crystal; symmetry; theory; formation energy [eV/atom]
VCr3Ni3; P21/m; r2SCAN; -0.04
Fe2YSiC; Cmcm, #63; PBEsol; -0.61
NbGe5; I4/mcm, #140; r2SCAN; 0.07
Mg3O2(SeO3); P-1; r2SCAN+rVV10; -2.30
HfZn2GeO6; Pbca, #61; r2SCAN; -2.31
ScIBr; R3m, #160; r2SCAN+rVV10; -1.52
Al(IO3)F2; P63; r2SCAN; -1.95
AlInBaSi; Pmn2_1, #31; r2SCAN; -0.41